First-principles data

| crystal | symmetry | case | functional | remark | substitution energy [eV] |
|---|---|---|---|---|---|
| monoclinic CrSeI | P2_1/m | sulfur substituting for selenium, 1/8 substitution | hybrid DFT (HSE06) | doubtful: it includes the strain energy of another functional's geometry | -0.18 |
| fergusonite LaNbO4 | - | selenium substituting for niobium, 1/4 substitution | hybrid DFT (HSE06) | - | 8.75 |
| monoclinic Ca3Zn8In3 | C2/m | cadmium substituting for indium (8-fold site), 1/6 substitution | DFT (r2SCAN) | - | 0.16 |
| trigonal TaSn3SSe7 | P3m1 | yttrium substituting for tantalum, 1/4 substitution | r²SCAN+D3(BJ) | - | -3.38 |
| monoclinic Ni6In2SnSb | P2 | lead substituting for indium (site 2 of 2), 1/6 substitution | OFR2 | doubtful: it includes the strain energy of another functional's geometry | 0.41 |
| YCuAl | P31m | In substituting for Al, 1 in 9 | TM | doubtful: it includes the strain energy of another functional's geometry | -0.01 |
| InAl5Sb6 | P3m1 | Ge substituting for In, 1 in 4 | r²SCAN+rVV10 | doubtful: it includes the strain energy of another functional's geometry | 1.22 |
| cubic KVCl6 | F-43m | molybdenum substituting for vanadium, 1/4 substitution | DFT (PBEsol) | - | 0.77 |
| orthorhombic Ba2WO5 | Pnma | gold substituting for tungsten, 1/4 substitution | DFT (r2SCAN) | doubtful | 11.63 |
| orthorhombic SrHfO3 | Cmcm | cadmium substituting for strontium (8-fold site), 1/8 substitution | DFT (PBEsol) | doubtful: the cell's symmetry or starting geometry may have kept it from a lower structure | 5.03 |
| tetragonal Ir4PtAl5 | P4/mmm | silicon substituting for aluminum (next to 8 Ir), 1/20 substitution | DFT (r2SCAN) | - | 1.24 |
| orthorhombic HfWSi | Pnma | lithium substituting for tungsten, 1/8 substitution | PET-OMat-S (machine-learned potential) | - | 0.81 |